formula, space group, case, theory, remark, result
BaPd₂As₂, "C2/m, No. 12", under an applied pressure of 3 GPa, optPBE-vdW, doubtful, density of states N(E) averaged over approximately E_F ± 0.2 eV 0.482 states/eV per atom
Sc₃N, "R3̄c, No. 167", -, SevenNet-l3i5 (machine-learned potential), -, volume 18.1 Å³/atom
tungsten diarsenide, "C2/m, No. 12", "+2.4% equibiaxial strain in (100), other strain components zero", DFT (r2SCAN), -, density of states N(E) averaged over approximately E_F ± 0.2 eV 0.369 states/eV per atom; elastic strain energy 20.74 meV atom⁻¹; mean in-plane stress σ_∥ (positive = tensile) 7.807 GPa
TiTaGaC, "P3̄m1, No. 164", lattice parameters set to HfTaGaC values, PBEsol+DMFT, -, largest long-lived d-shell local moment in the paramagnetic state 0.051 Bohr magnetons; maximum equal-time d-shell moment 1.558 Bohr magnetons; effective mass enhancement 1.047